First-principles data

| formula | case | theory | remark | result |
|---|---|---|---|---|
| a-InGaZnO4 (cooling rate 3 K/ps) | Ga atom (bonded to 4 O at 1.83 to 1.91 Å), melt-quench model no. 3, without defects | HSE06 on r2SCAN geometries | such values missed their lab check; a learned potential made the glass | ⁷¹Ga QCC (C_Q) -10.9 MHz |
| amorphous In-Ga-Zn oxide (In:Ga:Zn = 2:1:1) | Ga atom (bonded to 4 O; 2.57 Å from the defect) at an O vacancy (charge +2; the missing O was bonded to 1 In and 2 Ga; nearest metals In at 2.1 Å, Ga at 2.6 Å, Ga at 2.7 Å, Zn at 3.2 Å and In at 3.3 Å) | r2SCAN | such values missed their lab check; a learned potential made the glass; the sign means little, as η is near 1 | ⁷¹Ga QCC (C_Q) 18.1 MHz; quadrupole asymmetry parameter η 0.91 |